{"compound": "Pd1 Se2 Te2", "space_group": "C2/m, monoclinic", "method": "r2SCAN+rVV10", "C46 [GPa]": 3.4}